Formula  Symmetry  Theory  Result
Nb2Co2GaSb  I-42d, No. 122  r²SCAN  formation enthalpy -0.41 eV per atom
NbRu5PtAl5  I-4m2  SevenNet-l3i5 (machine-learned potential)  B_0 211 GPa